With OFR2, we obtain for Sc substituting for Al (site 1 of 2) in D022 TiAl3 (I4/mmm) (1 in 27) (remark: doubtful: it includes the strain energy of another functional's geometry) a substitution energy of 0.5 eV.
With PET-OMAD-S (machine-learned potential), we obtain for Ti substituting for In (site 2 of 2) in In3Te4 (R-3m) (1 in 12) (remark: doubtful: it includes the strain energy of another functional's geometry) a substitution energy of -0.8 eV.
With PBEsol+D3(BJ), we obtain for Sn substituting for Ga (site 3 of 4) in CdGa5Al5O16 (Cm) (1 in 5) (remark: doubtful: it includes the strain energy of another functional's geometry) a substitution energy of 2.5 eV.
With HSE, we obtain for tin-site yttrium in Cu2ZnSnS4 (I-42m) (site fraction 1/4) (remark: doubtful: it includes the strain energy of another functional's geometry) a substitution energy of -2.6 eV.